DFT results

Formula	Symmetry	Case	Functional	Remark	Result
bare Ge(111), with adatoms and rest atoms (2×2)	-	etch step PF3(g) → F (on 1 Ge) + PF2 (on 1 Ge) (PF3 breaking its P-F bond), simulation box with 1.66 nm² in-plane area	transition-state theory on r2SCAN+rVV10	not checked against measurements; a lower path may exist	log10 of the reaction rate per free site in s⁻¹ from the gas phase at 1 Torr and 25 °C -11.7; log10 of the reaction rate per free site in s⁻¹ from the gas phase at 1 Torr and 250 °C -6.2; log10 of the reaction rate per free site in s⁻¹ from the gas phase at 1 Torr and 600 °C -3.1; log10 of the rate constant in s⁻¹ for passage from the adsorbed state through the TS at 25 °C -5.8; log10 of the rate constant in s⁻¹ for passage from the adsorbed state through the TS at 250 °C 1.5; log10 of the rate constant in s⁻¹ for passage from the adsorbed state through the TS at 600 °C 5.4
NbAl3	I4/mmm	interstitial Cl, another low site, Cl next to 5 Al and 1 Nb, host Al displaced off the lattice sites, 1.43 Å from the nearest ideal Al site	r2SCAN	-	Bader charge on Cl -1.46 e; volume of the Cl atom's Bader basin 18.0 Å^3
α-cristobalite SiO2(101) surface with 2.4 OSi(CH3)3 and 2.4 OH groups per nm²	-	surface C atom (bonded to 3 H, and to C of the adsorbate; 1.0 Å below the adsorbate-free surface's top heavy atom) beside reacted CH2 (turned into C2H5 (with CH3 from the slab, on Si)), coverage 0.61 × 10¹⁴ cm⁻²	r2SCAN on r2SCAN+rVV10 geometries	one of several forms of this termination; other products may be lower	Bader atomic charge q(C) in the electronic ground state 0.01 e; Bader charge on C in the core-hole state, including the charge of the hole -1.08 e
NiSi	Pnma	Al-Al pair (Al on Si's site), MnP type structure, 96-site supercell, 2.98 Å apart, on lattice sites 3.16 Å apart, sharing 2 host neighbours	RPBE on rescaled r2SCAN geometries	not checked against measurements	binding energy (positive for attraction) 0.014 eV
NH-terminated TiN(111) (1 ML of NH on the sites of the next N layer)	-	Si atom (in C4H13N2Si; bonded to H and 2 N, and to N of the surface) of the adsorbed product of the step N-H* + SiH(NMe2)3 → N-SiH(NMe2)2* + HNMe2, coverage 1.08 × 10¹⁴ cm⁻²	r2SCAN on r2SCAN+rVV10 geometries	an idealized termination; the product may have lower forms	Bader atomic charge q(Si) in the electronic ground state 2.97 e
substitutional H at the W site 1.2 Å below the Si-terminated (112) surface of tetragonal WSi2	-	H at the side of the vacancy, vacancy formation included	RPBE on rescaled rev-vdW-DF2 geometries	the same calculation in rev-vdW-DF2 missed its lab check on pure metals; metastable, as the impurity lies lower away from the site	substitution energy E_sub, H on W site, μ_H = ½ μ(H2, gas), μ_W = μ(bulk W) 2.76 eV; E_seg (vs. equivalent site 5.1 Å deep, negative when this site is preferred) -0.61 eV
initially bare GaN(10-10), after adsorbing 4.1 HBr per nm²	-	0.99 nm² cell	HSE06//r2SCAN+rVV10	-	surface-modification-induced change in vacuum level relative to the electrostatic potential at the slab center 1.31 eV
transition structure for the gas-phase insertion reaction between Ta(CH3)3Cl2 and GeH2 to give Ta(GeH2CH3)(CH3)2Cl2	-	on the singlet potential energy surface	ωB97X-D3(BJ)	-	bond-breaking Ta···C distance 2.19 angstrom; MBO(Ta–C) for the breaking bond 1.04; Ta···Ge separation in the nascent bond 3.35 angstrom; Mayer bond order between the bond-forming Ta and Ge atoms 0.18; Ge···C separation in the nascent bond 2.87 angstrom; Mayer bond order between the bond-forming Ge and C atoms 0.10
V_O–H pair near the orthorhombic Hf0.5Zr0.5O2(100)/amorphous SiO2 heterointerface	-	distance from interface 1 into the amorphous SiO2: 1.9 Å	HSE06	one site in one model; a metastable level; this method missed its lab check	ε(0/-1) above the valence band of orthorhombic-phase Hf0.5Zr0.5O2 2.52 eV
gaseous ScCl3(thf)	-	name: trichloro(tetrahydrofuran)scandium	ωB97M-V//ωB97X-D3(BJ)	-	Sc 3d component of the MO hosting the attached electron after geometry relaxation of the anion 61 %; Sc 4s component of the MO hosting the attached electron after geometry relaxation of the anion 14 %; proportion of the additional electron's orbital in the relaxed negative ion not described by the free atoms' occupied shells 22 %; rms radius of the anion orbital holding the extra electron after geometry relaxation 1.6 angstrom
Ru(0001) (clean)	-	gain peak (mostly the C-H stretch of CH3 bonded to C; the lower in wavenumber of 2 such) in the infrared difference spectrum (after less before, reacting groups only, field normal to the surface, 20 cm-1 line width) of the step AlMe2(OiPr) → AlMe(OiPr)* + Me*, computational cell 1.0 nm² in area	r2SCAN+rVV10	not checked against measurements; the product may have lower forms	increase in infrared intensity per cell (equivalent single line of the same height) 22 km/mol
amorphous In2O3	-	O atom (bonded to 4 In; 3.04 Å from the defect) (the lower in coupling of 2 such) at an O vacancy holding one H (charge +1; as H on metal; the missing O was bonded to 4 In; nearest metals In at 2.0 Å, In at 2.4 Å, In at 2.5 Å, In at 2.6 Å and In at 3.4 Å)	r2SCAN	such values missed their lab check; a learned potential made the glass	C_Q(¹⁷O) 1.10 MHz; asymmetry parameter η of the electric field gradient tensor 0.64